Compound, Space group, System, Functional, Remark, Result
decomposition of surface-bound RuH₂(PF₃)₄ to RuH₂(PF₃)₃* and PF₃* on Ru/Si-terminated CsCl-type RuSi (110), -, -, harmonic transition-state theory on RPBE//rev-vdW-DF2, -, "log10 of the backward rate constant in s⁻¹ (300 °C, per site at unit coverages) -8.8; log10 of the reaction probability per collision from the gas (300 °C) -16.6"
gas-phase reaction ZnCl(NH2) → ZnCl + NH2, -, -, ωB97M-V//PBE0-D3(BJ), not checked against measurements, bond dissociation enthalpy at 298 K 344.9 kJ/mol; Gibbs energy of reaction at 298 K and 1 bar 302 kJ/mol; Gibbs energy of reaction at 500 K and 1 bar 272 kJ/mol; Gibbs energy of reaction at 700 K and 1 bar 243 kJ/mol
"Hf₀.₅Zr₀.₅O₂ with the monoclinic P21/c structure, Ga acceptors on 6.25% of the cation sublattice, O-site vacancies (1.56%) providing charge compensation", -, "-1% biaxial strain relative to the polar phase's (001) plane, lowest-energy orientation for this phase, one Hf₁₅Zr₁₅Ga₂O₆₃ SQS cell", r2SCAN+rVV10, -, mean Born effective charge of Ga 3.51 e; mean Born effective charge of Hf 5.14 e; mean Born effective charge of Zr 5.23 e; mean Born effective charge of O -2.58 e
4H-CSi, No. 186, "tantalum atom occupying a silicon lattice site, most stable configuration of each charge state", HSE06 hybrid DFT, not checked against measurements, lowest principal value of the elastic dipole (positive if it expands the crystal) (charge 0) 6.6 eV; middle principal value of the elastic dipole (positive if it expands the crystal) (charge 0) 12.9 eV; highest principal value of the elastic dipole (positive if it expands the crystal) (charge 0) 17.1 eV
IrAl, Pm-3m, "Sc on Ir's site at the antiphase boundary on (110), with a shift of 1/2[1-11], after sliding sideways from the ideal structure", r2SCAN meta-GGA, -, Bader charge of Sc (on the site nearest the fault plane) 1.48 e; distance from Sc to its nearest atom (on the site nearest the fault plane) 2.717 Å; Bader charge of Sc (far from the fault) 1.42 e; distance from Sc to its nearest atom (far from the fault) 2.698 Å; relaxation volume (far from the fault) 8.1 Å³
low-density a-InGaZnO₄ (ρ = 5.53 g/cm³), -, "O atom (of a hydroxyl; neighbours In at 2.10 Å (which has 6 O), In at 2.23 Å (4 O); H at 0.974 Å; 0.97 Å from the defect) at interstitial H (charge -1; as a hydroxyl; nearest metals In at 2.6 Å, In at 2.7 Å, In at 2.9 Å, Ga at 3.1 Å and In at 3.3 Å)", r2SCAN meta-GGA, "such values missed their lab check; a learned potential made the glass; metals trap two of the electrons, and in HSE06 such forms are almost never as stable as charge +1; the sign means little, as η is near 1", quadrupole coupling C_Q of ¹⁷O -5.68 MHz; field-gradient asymmetry η 0.98
the aqueous equilibrium [NbO(OH)4(H2O)]⁻ + C6H8O7 ⇌ [Nb(C6H5O7)(OH)3]⁻ + 3 H2O, -, "ligand, in any protonation state: citrate", r2SCAN-D4/SMD//B3LYP-D4 with no outer waters, "not checked against measurements, and ωB97M-V/SMD's mean absolute error on binding constants is 8.1 log units", log10 of the equilibrium constant at 25 °C 18.7
gaseous ZnCl(acac)⁺, -, "doublet, cation of: (acetylacetonato)chlorozinc", ωB97X-D3(BJ), -, Zn-Cl distance 2.075 Å; Zn-O distance (center to ligand) 2.001 Å; smallest Cl-Zn-O angle 135 degrees; largest Cl-Zn-O angle 136 degrees; O-Zn-O angle 89 degrees
the reaction Mo(CO)* → Mo* + CO* on Mo/N-terminated β-Mo2N(001), -, -, rev-vdW-DF2, this method missed its lab check; an earlier saddle may be higher, activation barrier from the adsorbed reactant 0.41 eV
a free-standing (110) film of 5 cation layers cut from polar orthorhombic (Pmn21) HfO2, -, "indexed on a 3.4 × 5.1 × 3.8 Å cell, at -3% biaxial strain, bare", r2SCAN on r2SCAN+rVV10 geometries, not checked against measurements, "surface energy (mean of both faces, relative to the equally strained crystal) 1.21 J/m²; energy relative to the bulk monoclinic (P21/c) phase without strain 525.3 meV per cation; energy of the equally strained crystal that it was cut from relative to the bulk monoclinic (P21/c) phase without strain 193.2 meV per cation; magnitude of the difference between its faces' vacuum levels 0.00 eV"
alpha-phase Al₂O₃ with a clean exposed (0001) plane, -, "ordered monolayer of the alcohol C8H18O (R-OH → RO* + H*, R = octyl, H* on a surface anion)", rev-vdW-DF2, "not checked against measurements; a small difference, which magnifies errors; at one density or more, protons moved, so the layer isn't quite the equation's product; at one density or more, a surface atom has sunk, which raises the work function, and another form may be as low", "reaction energy per added molecule (on going from 2.56 to 3.41 per nm², negative if favourable) -2.3 eV; reaction energy per added molecule (on going from 3.41 to 5.11 per nm², negative if favourable) -2.2 eV"
amorphous TiO2 with 4.1 OH per nm², -, "MoO2Cl2 adsorbed on a full inhibitor layer of aniline (bound by aniline + OH* → C6H6N* + H2O; 2.7 per nm²), less one molecule per cell,, 1.46 nm² cell", transition-state theory on optB88-vdW//r2SCAN+rVV10, not checked against measurements; one patch of a glass that a learned potential made; with estimated vibrations, Arrhenius activation energy of molecular desorption (400 °C) 1.43 eV; log10 of the rate constant of molecular desorption in s⁻¹ (250 °C) 4.1; log10 of the rate constant of molecular desorption in s⁻¹ (400 °C) 7.2; log10 of the rate constant of molecular desorption in s⁻¹ (550 °C) 9.1
wurtzite AlN with Gd on 33.3% of the cation sites, -, "(0001) film at -2% biaxial strain, one quasi-random Al32Gd16N48 cell", r2SCAN+rVV10, -, mean Bader charge of Al 2.48 e; mean Bader charge of Gd 1.84 e; mean Bader charge of N -2.27 e
Al(CH3CH(CH2)CH3)(acac) adsorbed on Al-terminated RuAl(100), -, acac: acetylacetonate, optB88-vdW//rev-vdW-DF2, the same calculation in rev-vdW-DF2 missed its lab check, "formation energy (against Al(s), CH4(g), H2O(g) and H2(g)) 3.16 eV"
"lanthanum-doped zinc blende Al₀.₆₇Sc₀.₃₃N, 4.17 at.% on the cation sublattice", -, "zero pressure, one Al₃₀Sc₁₆La₂N₄₈ SQS", DFT-LDA, not checked against measurements, lattice constant a 4.542 Å
bixbyite In₂O₃, No. 206, "oxygen-silicon pair (Oᵢ–Si_In), charge 0, spin 1/2, on the In site with 6 O at a mean 2.19 Å, about C1 symmetry, nucleus: O with 1 Si at 1.68 Å and 3 In at 2.15 to 2.36 Å, 4.56 Å from the atom with the most spin", HSE06 hybrid DFT, this charge is never the stable one, net p spin on the atom (in its PAW sphere) 0.018 electrons
gaseous AlMeEt, -, name: ethyl(methyl)aluminium, ωB97X-D3(BJ), -, Hirshfeld charge on the Al atom 0.39 e; Hirshfeld charge on the methyl ligand -0.19 e; Hirshfeld charge on the ethyl ligand -0.19 e; Hirshfeld spin population on the Al atom 0.76; Hirshfeld spin population on the methyl ligand 0.11; Hirshfeld spin population on the ethyl ligand 0.13
vapor-phase elimination of atomic H from TaH₂F₂ to give TaHF₂, -, -, PBE0-D3(BJ)//ωB97X-D3(BJ), not checked against measurements; a ground state's spin is unsure, bond dissociation energy at 0 K 2.93 eV
HCl on GaN(101̄0) capped by one F per surface Ga and one H per surface N, -, "undissociated, 1.01 molecules/nm²", r2SCAN+rVV10, "not checked against measurements; at best metastable, as a reacted form is lower in r2SCAN+rVV10", adsorption energy (negative if bound) -0.49 eV
"methylated amorphous SiO2 (a model of SiOCH), with 2.8 Si-CH3 and 1.4 OH per nm², carrying the product of O-H* + MoOCl4 → O-MoOCl3* + HCl", -, "reaction MoOCl3* + H2 → MoHOCl2* + HCl, 1.45 nm² cell", r2SCAN+rVV10, one patch of a glass that a learned potential made; the reference surface relaxed to a lower form; the slab may have a lower form, H-Cl distance at the transition state (a bond that the reaction forms) 1.70 Å; Mo-H distance at the transition state (a bond that the reaction forms) 1.90 Å; H-H distance at the transition state (a bond that the reaction breaks) 0.92 Å; Mo-Cl distance at the transition state (a bond that the reaction breaks) 2.71 Å; lower bound on the transition state's imaginary frequency 523 cm-1; zero-point correction to the transition-state energy (relative to the separated reactants) 0.11 eV
bare Rh(111), -, "reaction MoO2Cl2 → MoO2Cl* + Cl* (dissociative adsorption), 0.99 nm² cell", r2SCAN+rVV10, r2SCAN+rVV10's magnetism here may be an artefact, zero-point correction to the reaction energy (from the separated reactants to the product) 0.00 eV
gas-phase reaction GaH2(OtBu) → GaH + tBuOH, -, -, transition-state theory on ωB97M(2)//PBE0-D3(BJ), not checked against measurements, log10 of the high-pressure rate constant in s⁻¹ (200 °C) -12.4; log10 of the high-pressure rate constant in s⁻¹ (300 °C) -7.9; log10 of the high-pressure rate constant in s⁻¹ (400 °C) -4.7
the reaction CCCC* → CCC* + C* on Ni/Si-terminated NiSi(111), -, -, optB88-vdW//rev-vdW-DF2, not checked against measurements; the surface itself rearranges, reaction energy (each species adsorbed separately) -0.04 eV
"Ru (0001), bare", -, "reaction Mo(MeCp)(CO)2(NO) → Mo(MeCp)(CO)2* + NO* (Mo(MeCp)(CO)2(NO) = dicarbonyl(methylcyclopentadienyl)(nitrosyl)molybdenum), slab cell with a surface area of 1.01 nm²", rev-vdW-DF2//r2SCAN+rVV10, not checked against measurements, reaction energy (from the separated reactants to the adsorbed products) -3.87 eV